DFT results

formula; symmetry; functional; remark; Mo2Re2S5Te3–Mo2Re2S5Se3 mixing energy (Pm endmembers as reference) [meV per atom]
Mo2Re2S5Te2Se; Pm, No. 6; PET-MAD-S 1.6 (machine-learned potential); doubtful: it includes the strain energy of another functional's geometry; 0.777